Calculations on an O atom (neighbours Ga at 1.83 Å (which has 4 O), Ga at 1.85 Å (4 O), Ga at 2.05 Å (6 O)) in In-Ga-Zn oxide (amorphous, 1:3:6 metal atomic ratio) (quenched structure 3, no defects, broadening of 1 eV, energy axis shifted so the ZnO peak matches experiment) with r2SCAN with half a core hole (remark: such values missed their lab check; a learned potential made the glass) yield a leading-edge position of the O K-edge XAS at σ_abs = 0.25 Mb of 532.61 eV, an O K-edge XAS intensity-weighted average energy (IWAE, 528–548 eV) of 539.16 eV, a location of the 1st of 3 maxima in the O K-edge absorption cross-section of 535.5 eV, an O K-edge absorption peak energy (2nd of 3 peaks) of 540.0 eV and an O K-edge absorption peak energy (3rd of 3 peaks) of 546.4 eV.

With r2SCAN with half a core hole, we obtain for an O atom (neighbours In at 2.09 Å (which has 6 O), In at 2.13 Å (5 O), In at 2.13 Å (5 O)) in amorphous In-Ga oxide (In:Ga = 3:1) (defect-free, quenched sample 1, rearranged to a lower form, 1 eV broadening, energy scale calibrated to ZnO's measured peak) (remark: such values missed their lab check; a learned potential made the glass) a leading-edge position of the O K-edge XAS at σ_abs = 0.25 Mb of 530.91 eV, an O K-edge XAS intensity-weighted average energy (IWAE, 528–548 eV) of 538.21 eV, a location of the 1st of 4 maxima in the O K-edge absorption cross-section of 533.3 eV, an O K-edge absorption peak energy (2nd of 4 peaks) of 538.6 eV, an O K-edge absorption peak energy (3rd of 4 peaks) of 541.7 eV and a X-ray absorption peak energy Ep (O K edge, 4th of 4 peaks) of 543.7 eV.

Calculations on an O atom (of a hydroxyl; neighbours In at 2.18 Å (which has 5 O), In at 2.23 Å (6 O), In at 2.52 Å (6 O); H at 0.970 Å; 0.97 Å from the defect) at interstitial H (charge +1; as a hydroxyl; nearest metals In at 2.6 Å, In at 2.6 Å, In at 2.8 Å, Ga at 3.3 Å and In at 3.3 Å) in amorphous-phase InGaZnO4 (1 eV line broadening, absolute energy scale set by the measured peak of ZnO) with r2SCAN with half a core hole (remark: such values missed their lab check; a learned potential made the glass) yield a leading-edge position of the O K-edge XAS at σ_abs = 0.25 Mb of 533.57 eV, an O K-edge XAS intensity-weighted average energy (IWAE, 528–548 eV) of 539.90 eV, a location of the 1st of 4 maxima in the O K-edge absorption cross-section of 536.1 eV, an O K-edge absorption peak energy (2nd of 4 peaks) of 539.6 eV, an O K-edge absorption peak energy (3rd of 4 peaks) of 543.3 eV and a X-ray absorption peak energy Ep (O K edge, 4th of 4 peaks) of 546.1 eV.

With LAK with a full core hole on r2SCAN geometries, we obtain for an O atom (neighbours Zn at 1.90 Å (which has 4 O), Zn at 1.90 Å (4 O), In at 2.10 Å (5 O)) in In-Ga-Zn oxide (amorphous, 1:1:4 metal atomic ratio) (quenched structure 1, no defects, broadening of 1 eV, energy axis shifted so the ZnO peak matches experiment) (remark: such values missed their lab check; a learned potential made the glass) a leading-edge position of the O K-edge XAS at σ_abs = 0.25 Mb of 531.56 eV, an O K-edge XAS intensity-weighted average energy (IWAE, 528–548 eV) of 538.53 eV, a location of the 1st of 3 maxima in the O K-edge absorption cross-section of 532.9 eV, an O K-edge absorption peak energy (2nd of 3 peaks) of 536.2 eV and an O K-edge absorption peak energy (3rd of 3 peaks) of 546.5 eV.

Calculations on an O atom (neighbours Zn at 1.92 Å (which has 4 O), Ga at 1.95 Å (5 O), In at 2.19 Å (5 O), In at 2.22 Å (6 O)) in In-Ga-Zn oxide (amorphous, 1:2:1 metal atomic ratio) (quenched structure 3, no defects, broadening of 1 eV, energy axis shifted so the ZnO peak matches experiment) with LAK with a full core hole on r2SCAN geometries (remark: such values missed their lab check; a learned potential made the glass) yield a leading-edge position of the O K-edge XAS at σ_abs = 0.25 Mb of 531.81 eV, an O K-edge XAS intensity-weighted average energy (IWAE, 528–548 eV) of 539.04 eV, a location of the 1st of 2 maxima in the O K-edge absorption cross-section of 533.9 eV and an O K-edge absorption peak energy (2nd of 2 peaks) of 541.4 eV.

With LAK with a full core hole on r2SCAN geometries, we obtain for an O atom (neighbours Ga at 1.93 Å (which has 5 O), In at 2.02 Å (5 O), In at 2.13 Å (6 O)) in amorphous In-Ga mixed oxide with a molar In-to-Ga ratio of 1:1 (quenched structure 3, no defects, broadening of 1 eV, energy axis shifted so the ZnO peak matches experiment) (remark: such values missed their lab check; a learned potential made the glass) a leading-edge position of the O K-edge XAS at σ_abs = 0.25 Mb of 531.35 eV, an O K-edge XAS intensity-weighted average energy (IWAE, 528–548 eV) of 538.52 eV, a location of the 1st of 4 maxima in the O K-edge absorption cross-section of 533.0 eV, an O K-edge absorption peak energy (2nd of 4 peaks) of 535.5 eV, an O K-edge absorption peak energy (3rd of 4 peaks) of 539.6 eV and a X-ray absorption peak energy Ep (O K edge, 4th of 4 peaks) of 543.7 eV.

Calculations on an O atom (neighbours In at 2.02 Å (which has 5 O), In at 2.04 Å (5 O), In at 2.15 Å (4 O); 3.19 Å from the defect) at an O vacancy (charge 0; the missing O was bonded to 2 In and 1 Ga; nearest metals In at 1.7 Å, In at 1.8 Å, Ga at 2.2 Å, In at 3.6 Å and Zn at 3.8 Å) in In-Ga-Zn oxide (amorphous, 10:1:1 metal atomic ratio) (1 eV line broadening, absolute energy scale set by the measured peak of ZnO) with LAK with a full core hole on r2SCAN geometries (remark: such values missed their lab check; a learned potential made the glass; it may ionize in a larger cell) yield a leading-edge position of the O K-edge XAS at σ_abs = 0.25 Mb of 531.22 eV, an O K-edge XAS intensity-weighted average energy (IWAE, 528–548 eV) of 538.44 eV, a location of the 1st of 4 maxima in the O K-edge absorption cross-section of 533.6 eV, an O K-edge absorption peak energy (2nd of 4 peaks) of 538.0 eV, an O K-edge absorption peak energy (3rd of 4 peaks) of 539.8 eV and a X-ray absorption peak energy Ep (O K edge, 4th of 4 peaks) of 546.1 eV.

Calculations on an O atom (neighbours Zn at 1.98 Å (which has 4 O), In at 2.03 Å (4 O), In at 2.31 Å (7 O), In at 2.35 Å (6 O)) in amorphous In-Ga-Zn oxide (In:Ga:Zn = 5:1:6) (defect-free, quenched sample 2, 1 eV broadening, energy scale calibrated to ZnO's measured peak) with r2SCAN with a full core hole (remark: such values missed their lab check; a learned potential made the glass) yield a leading-edge position of the O K-edge XAS at σ_abs = 0.25 Mb of 530.72 eV, an O K-edge XAS intensity-weighted average energy (IWAE, 528–548 eV) of 538.59 eV, a location of the 1st of 3 maxima in the O K-edge absorption cross-section of 533.2 eV, an O K-edge absorption peak energy (2nd of 3 peaks) of 538.4 eV and an O K-edge absorption peak energy (3rd of 3 peaks) of 546.1 eV.

Calculations on an O atom (neighbours Zn at 1.90 Å (which has 4 O), Zn at 1.98 Å (4 O), In at 2.13 Å (5 O), In at 2.57 Å (6 O)) in amorphous In-Zn mixed oxide with a molar In-to-Zn ratio of 1:3 (quenched structure 3, no defects, broadening of 1 eV, energy axis shifted so the ZnO peak matches experiment) with r2SCAN with a full core hole (remark: such values missed their lab check; a learned potential made the glass) yield a leading-edge position of the O K-edge XAS at σ_abs = 0.25 Mb of 531.75 eV, an O K-edge XAS intensity-weighted average energy (IWAE, 528–548 eV) of 538.24 eV, a location of the 1st of 2 maxima in the O K-edge absorption cross-section of 534.1 eV and an O K-edge absorption peak energy (2nd of 2 peaks) of 543.2 eV.

Calculations on an O atom (neighbours Zn at 1.92 Å (which has 4 O), In at 2.13 Å (5 O), Ga at 2.16 Å (4 O), In at 2.21 Å (6 O); 2.45 Å from the defect) at an O vacancy (charge 0; the missing O was bonded to 2 Ga and 1 Zn; nearest metals Ga at 1.6 Å, Ga at 1.6 Å, Zn at 2.4 Å, Zn at 3.2 Å and Zn at 3.6 Å) in amorphous In-Ga-Zn oxide (In:Ga:Zn = 1:1:2) (1 eV broadening, energy scale calibrated to ZnO's measured peak) with r2SCAN with half a core hole (remark: such values missed their lab check; a learned potential made the glass) yield a leading-edge position of the O K-edge XAS at σ_abs = 0.25 Mb of 531.75 eV, an O K-edge XAS intensity-weighted average energy (IWAE, 528–548 eV) of 538.42 eV, a location of the 1st of 2 maxima in the O K-edge absorption cross-section of 533.6 eV and an O K-edge absorption peak energy (2nd of 2 peaks) of 539.7 eV.

With r2SCAN with a full core hole, we obtain for the mean spectrum of 8 random O atoms in amorphous-phase Ga2O3 (quenched structure 4, no defects, broadening of 1 eV, energy axis shifted so the ZnO peak matches experiment) (remark: such values missed their lab check; a learned potential made the glass) a leading-edge position of the O K-edge XAS at σ_abs = 0.25 Mb of 532.73 eV, an O K-edge XAS intensity-weighted average energy (IWAE, 528–548 eV) of 538.92 eV, a location of the 1st of 2 maxima in the O K-edge absorption cross-section of 534.4 eV and an O K-edge absorption peak energy (2nd of 2 peaks) of 539.8 eV.

Calculations on an O atom (neighbours Zn at 1.89 Å (which has 4 O), Zn at 1.94 Å (4 O), In at 2.08 Å (5 O)) in In-Ga-Zn oxide (amorphous, 2:1:2 metal atomic ratio) (quenched structure 1, no defects, broadening of 1 eV, energy axis shifted so the ZnO peak matches experiment) with r2SCAN with a full core hole (remark: such values missed their lab check; a learned potential made the glass) yield a leading-edge position of the O K-edge XAS at σ_abs = 0.25 Mb of 531.42 eV, an O K-edge XAS intensity-weighted average energy (IWAE, 528–548 eV) of 538.27 eV, a location of the 1st of 3 maxima in the O K-edge absorption cross-section of 534.8 eV, an O K-edge absorption peak energy (2nd of 3 peaks) of 536.9 eV and an O K-edge absorption peak energy (3rd of 3 peaks) of 540.5 eV.

With r2SCAN with a full core hole, we obtain for an O atom (neighbours In at 2.15 Å (which has 6 O), In at 2.19 Å (6 O), In at 2.25 Å (6 O), In at 2.27 Å (6 O)) in In-Ga-Zn oxide (amorphous, 2:1:1 metal atomic ratio) (quenched structure 3, no defects, broadening of 1 eV, energy axis shifted so the ZnO peak matches experiment) (remark: such values missed their lab check; a learned potential made the glass) a leading-edge position of the O K-edge XAS at σ_abs = 0.25 Mb of 531.43 eV, an O K-edge XAS intensity-weighted average energy (IWAE, 528–548 eV) of 538.24 eV, a location of the 1st of 3 maxima in the O K-edge absorption cross-section of 533.4 eV, an O K-edge absorption peak energy (2nd of 3 peaks) of 538.7 eV and an O K-edge absorption peak energy (3rd of 3 peaks) of 546.9 eV.

With r2SCAN with a full core hole, we obtain for an O atom (neighbours Ga at 1.89 Å (which has 4 O), Ga at 2.11 Å (5 O), In at 2.16 Å (5 O), Zn at 2.17 Å (4 O); 1.68 Å from the defect) at an O vacancy (charge +2; the missing O was bonded to 1 In, 1 Ga and 1 Zn; nearest metals Zn at 2.0 Å, Ga at 2.5 Å, In at 2.5 Å, Zn at 3.2 Å and Ga at 3.6 Å) in In-Ga-Zn oxide (amorphous, 4:2:3 metal atomic ratio) (1 eV line broadening, absolute energy scale set by the measured peak of ZnO) (remark: such values missed their lab check; a learned potential made the glass) a leading-edge position of the O K-edge XAS at σ_abs = 0.25 Mb of 532.65 eV, an O K-edge XAS intensity-weighted average energy (IWAE, 528–548 eV) of 538.38 eV, a location of the 1st of 2 maxima in the O K-edge absorption cross-section of 534.2 eV and an O K-edge absorption peak energy (2nd of 2 peaks) of 537.6 eV.

With LAK with a full core hole on r2SCAN geometries, we obtain for an O atom (neighbours Zn at 1.98 Å (which has 5 O), Zn at 2.05 Å (5 O), In at 2.08 Å (5 O), In at 2.46 Å (6 O)) in amorphous In-Ga-Zn oxide (In:Ga:Zn = 3:1:1) (defect-free, quenched sample 1, 1 eV broadening, energy scale calibrated to ZnO's measured peak) (remark: such values missed their lab check; a learned potential made the glass) a leading-edge position of the O K-edge XAS at σ_abs = 0.25 Mb of 531.50 eV, an O K-edge XAS intensity-weighted average energy (IWAE, 528–548 eV) of 538.23 eV, a location of the 1st of 3 maxima in the O K-edge absorption cross-section of 535.0 eV, an O K-edge absorption peak energy (2nd of 3 peaks) of 538.6 eV and an O K-edge absorption peak energy (3rd of 3 peaks) of 546.0 eV.

With r2SCAN with a full core hole, we obtain for an O atom (neighbours Zn at 2.07 Å (which has 5 O), Zn at 2.09 Å (4 O), In at 2.12 Å (6 O), In at 2.18 Å (6 O)) in amorphous In-Zn mixed oxide with a molar In-to-Zn ratio of 1:1 (quenched structure 4, no defects, broadening of 1 eV, energy axis shifted so the ZnO peak matches experiment) (remark: such values missed their lab check; a learned potential made the glass) a leading-edge position of the O K-edge XAS at σ_abs = 0.25 Mb of 531.59 eV, an O K-edge XAS intensity-weighted average energy (IWAE, 528–548 eV) of 538.22 eV, a location of the 1st of 4 maxima in the O K-edge absorption cross-section of 533.7 eV, an O K-edge absorption peak energy (2nd of 4 peaks) of 534.9 eV, an O K-edge absorption peak energy (3rd of 4 peaks) of 539.0 eV and a X-ray absorption peak energy Ep (O K edge, 4th of 4 peaks) of 542.0 eV.